hybrid DFT (HSE06) gives a rhodium dopant on an aluminum site in alpha-alumina (charge -2, spin 1, about C3 symmetry, nucleus: Al with 6 O at 1.91 to 1.93 Å, 2.66 Å from the atom with the most spin) (remark: the isotropic part lacks core polarization) a smallest-magnitude principal component of A(²⁷Al) of -1.12 MHz, an intermediate-magnitude principal value of the ²⁷Al hyperfine tensor of -3.46 MHz and a largest-magnitude principal value of the ²⁷Al hyperfine tensor of -3.46 MHz.

hybrid DFT (HSE06) gives the vacancy-scandium pair (Vac_N–Sc_Al) in wurtzite aluminum nitride (charge 0, spin 1/2, about Cs symmetry, nucleus: Al with 3 N at 1.89 to 1.92 Å, 2.99 Å from the atom with the most spin, mean of 2 alike) (remark: the isotropic part lacks core polarization) a smallest-magnitude principal component of A(²⁷Al) of 179 MHz, an intermediate-magnitude principal value of the ²⁷Al hyperfine tensor of 181 MHz and a largest-magnitude principal value of the ²⁷Al hyperfine tensor of 225 MHz.